| formula | case | theory | remark | Bader charge of O (ground state) [e] | Bader charge of O (with the core hole, counting its charge) [e] |
|---|---|---|---|---|---|
| amorphous SiO2 with 4.1 OH per nm² | surface O atom (bonded to Si, and to Hf of the adsorbate; 0.7 Å below the adsorbate-free surface's top heavy atom; one of 2 alike) beside the adsorbed product of the step O-H* + O-Hf(MeCp)2(OMe)* → (O)2Hf(MeCp)2* + MeOH (earlier: Hf(MeCp)2Me(OMe) binds at O-H and loses Me as CH4), coverage 0.69 per nm² | r2SCAN on r2SCAN+rVV10 geometries | one small patch, and a learned potential made the glass; the surface is metastable, as it has a lower form; the product may have lower forms | -1.48 | -0.84 |